- trigonal Pb₂GeSi₅ [P3m1, No. 156]: r2SCAN volume 24.9 Å³/atom
- Pt4Zn [I4/m]: LDA (VWN) density of states within about 0.2 eV of the Fermi level 1.067 states/eV per atom